Computed values

r²SCAN+rVV10 gives HgCd3Te4 (P-43m) a c<sub>V</sub>(298 K) of 0.186 J/g·K.
r2SCAN meta-GGA predicts that hexagonal ScFe<sub>6</sub>Sn<sub>4</sub>Ge<sub>2</sub> (#191) has a net magnetization of 0.00 μB per atom.
r²SCAN with spin–orbit coupling predicts that hole carriers in monoclinic BaSc<sub>2</sub>Si<sub>3</sub>O<sub>10</sub> (#11) (remark: The holes are so heavy that they may hop rather than move in bands, which the calculation assumes) has a thermopower at 900 K for a doping level of 1e+18 cm⁻³ of 818 uV/K, a thermopower at 900 K for a doping level of 1e+19 cm⁻³ of 620 uV/K, a thermopower at 900 K for a doping level of 1e+20 cm⁻³ of 422 uV/K and a thermopower at 900 K for a doping level of 1e+21 cm⁻³ of 225 uV/K.
r²SCAN with spin–orbit coupling predicts that orthorhombic PdGeS (#29) (remark: The undoped crystal's own electrons and holes change the coefficient by 10 μV/K or more up to 10¹⁸ per cm³ at 300 K, up to 10¹⁹ at 600 K and up to 10²⁰ at 900 K, and the second set's often at heavier doping and lower temperature too. Those values, of which some even have their sign reversed, hang on the gap, and on giving electrons and holes the same relaxation time. r2SCAN usually makes a gap too narrow. HSE06 gives these bands a gap of 0.46 eV) has a σ/τ (undoped, 300 K) of 0.018 ×10¹⁸ per Ω m s, a σ/τ (undoped, 600 K) of 0.66 ×10¹⁸ per Ω m s and a σ/τ (undoped, 900 K) of 2.8 ×10¹⁸ per Ω m s.
r2SCAN meta-GGA predicts that orthorhombic EuSn (#63) has a root-mean-square displacement of Eu along one axis at 0 K of 0.040 Å and a root-mean-square displacement of Sn along one axis at 0 K of 0.041 Å.
HSE06 with spin–orbit coupling gives holes in Bi4GeS7 (Cm) a thermopower at 600 K for a doping level of 1e+18 cm⁻³ of 447 uV/K, a thermopower at 600 K for a doping level of 1e+19 cm⁻³ of 464 uV/K, a thermopower at 600 K for a doping level of 1e+20 cm⁻³ of 272 uV/K and a thermopower at 600 K for a doping level of 1e+21 cm⁻³ of 91 uV/K.
r2SCAN meta-GGA predicts that orthorhombic DyCuS<sub>2</sub> (#62) has a vibrational frequency with the highest IR intensity of 194 cm⁻¹, a highest infrared intensity among the vibrational modes of 525 km/mol, a total integrated IR intensity of 1471 km/mol and a largest ω<sub>LO</sub> among the polar modes of 369 cm⁻¹.
HSE06 with spin–orbit coupling gives conduction-band electrons in monoclinic BaGaAlO<sub>4</sub> (#5) a largest ratio of power factor to scattering time at 300 K of 2.7 ×10¹⁰ W/(m K² s), a largest ratio of power factor to scattering time at 600 K of 7.4 ×10¹⁰ W/(m K² s) and a largest ratio of power factor to scattering time at 900 K of 13 ×10¹⁰ W/(m K² s).
r2SCAN meta-GGA predicts that tetragonal ThNi<sub>2</sub>B<sub>2</sub>C (#139) has a temperature coefficient of resistivity at 300 K of 0.40 % per K, a ρ(77 K) of 3.7 uOhm cm, a 8 nm wire resistivity at 300 K along the best of three axes of 32 uOhm cm, a 300 K current-weighted mean free path of conduction electrons of 3.7 nm, a Drude momentum relaxation time at 300 K of 6.5 fs and a Wiedemann–Franz estimate of κ<sub>e</sub> at T = 300 K of 27 W m-1 K-1.
r²SCAN with spin–orbit coupling gives hole carriers in monoclinic Pb<sub>2</sub>CdUO<sub>6</sub> (#14) a thermopower at 600 K for a doping level of 1e+18 cm⁻³ of 715 uV/K, a thermopower at 600 K for a doping level of 1e+19 cm⁻³ of 517 uV/K, a thermopower at 600 K for a doping level of 1e+20 cm⁻³ of 321 uV/K and a thermopower at 600 K for a doping level of 1e+21 cm⁻³ of 139 uV/K.
HSE06 with spin–orbit coupling gives holes in YCu2InO4 (P-3m1) a largest ratio of power factor to scattering time at 300 K of 30 ×10¹⁰ W/(m K² s), a largest ratio of power factor to scattering time at 600 K of 66 ×10¹⁰ W/(m K² s) and a largest ratio of power factor to scattering time at 900 K of 94 ×10¹⁰ W/(m K² s).
r²SCAN+rVV10 predicts that TlTbS2 (R-3m) (remark: without LO-TO splitting) has a highest optical phonon frequency at Γ of 276 cm⁻¹.